DFT results

Crystal; Space group; System; Method; Remark; Result
VMo4; C2/m; (001) surface, 5.3 Å film; WC; -; density of states within about 0.2 eV of the Fermi level 0.992 states/eV per atom
hexagonal Ni2SbSc; P63/mmc; (11-20) face, film 10.5 angstroms in thickness; HSE; -; density of states within about 0.2 eV of the Fermi level 0.387 states/eV per atom
MgTi; P4/nmm; (101) surface, 16.4 Å film; r²SCAN+rVV10; -; density of states within about 0.2 eV of the Fermi level 0.663 states/eV per atom
monoclinic Cu2MnZn6; C2/m; -; HSE; not the ground state; "density of states within about 0.2 eV of the Fermi level 0.249 states/eV per atom; spin polarisation near the Fermi level -24.76 %; largest spin moment on one atom 4.100 μB"
tetragonal BiPd7Te2; I4/mmm; (100) face, film 4.3 angstroms in thickness; HSE; -; density of states within about 0.2 eV of the Fermi level 0.292 states/eV per atom
hexagonal Cu3Ni; P-6m2; (11-20) face, film 3.7 angstroms in thickness; GGA-PBEsol; -; "density of states within about 0.2 eV of the Fermi level 0.657 states/eV per atom; spin polarisation near the Fermi level -39.78 %; largest spin moment on one atom 0.636 μB"
YCo2Si2; I4/mmm; -; MS-B86bl; -; density of states within about 0.2 eV of the Fermi level 0.420 states/eV per atom
tetragonal AlMg4Sn; P4/mmm; (101) face, film 15.4 angstroms in thickness; GGA-PBEsol; doubtful; density of states within about 0.2 eV of the Fermi level 0.367 states/eV per atom
LaPd2Sn2; C2/m; (010) surface, 10.2 Å film; GGA-PBEsol; -; density of states within about 0.2 eV of the Fermi level 0.622 states/eV per atom
Sr2HfBiO6; P21/c; (010) surface, 8.9 Å film; WC; doubtful: a missing or small moment may come from starting with too little spin, or none; density of states within about 0.2 eV of the Fermi level 0.217 states/eV per atom
hexagonal AlMg2Pd; P63/mmc; (0001) face, film 4.3 angstroms in thickness; r²SCAN; -; density of states within about 0.2 eV of the Fermi level 0.263 states/eV per atom
InGeTe3; P21/m; (010) surface, 6.4 Å film; r²SCAN+D3(BJ)+SOC; doubtful; density of states within about 0.2 eV of the Fermi level 0.485 states/eV per atom
tetragonal HfPt2Si2; I4/mmm; (100) face, film 3.9 angstroms in thickness; vdW-DF-C09; -; density of states within about 0.2 eV of the Fermi level 0.423 states/eV per atom
TaWCo4; P63mc; (10-10) surface, 12.1 Å film; HSE; -; density of states within about 0.2 eV of the Fermi level 0.660 states/eV per atom
orthorhombic BiPd2; Cmc21; (010) face, film 18.2 angstroms in thickness; GGA-PBEsol; -; density of states within about 0.2 eV of the Fermi level 0.430 states/eV per atom
monoclinic Nb2Te3; C2/m; -; HSE; -; density of states within about 0.2 eV of the Fermi level 0.392 states/eV per atom
Zr4NbN4; I4/m; (100) surface, 3.5 Å film; GGA-PBEsol; -; density of states within about 0.2 eV of the Fermi level 0.851 states/eV per atom
tetragonal Au3Ni; P4/mmm; -; HSE; -; "density of states within about 0.2 eV of the Fermi level 0.322 states/eV per atom; mean Fermi velocity 7.930 10⁵ m/s"
AlAu2; -; thin film exposing the (001) face, ~11 Å thick; LDA; -; density of states within about 0.2 eV of the Fermi level 0.306 states/eV per atom
orthorhombic ReS4Sn; Pmma; isolated sheet, thickness of 2 layers; r²SCAN; -; density of states within about 0.2 eV of the Fermi level 0.389 states/eV per atom
Ti8Ta; I4/mmm; (110) surface, 12.2 Å film; r²SCAN; -; density of states within about 0.2 eV of the Fermi level 1.913 states/eV per atom
orthorhombic BiInMg; Pnma; (001) face, film 12.8 angstroms in thickness; v2-sregTM; -; density of states within about 0.2 eV of the Fermi level 0.276 states/eV per atom
LaTiIr2Ga; I-4m2; (100) surface, 8.1 Å film; GGA-PBEsol; -; density of states within about 0.2 eV of the Fermi level 0.929 states/eV per atom
cubic HgPd; P213; (110) face, film 11.0 angstroms in thickness; r²SCAN; -; density of states within about 0.2 eV of the Fermi level 0.330 states/eV per atom